Q: What does HSE06 on r²SCAN+rVV10 geometries give for cubic (zinc blende) Al$_{0.67}$Sc$_{0.33}$N with 4.17% cation substitution by Ca and 4.17% anion substitution by O (stress-free, one quasi-random Al30Sc16Ca2N46O2 cell) (remark: not checked against measurements)?
A: The ΔE relative to wurtzite is 132.4 meV per formula unit.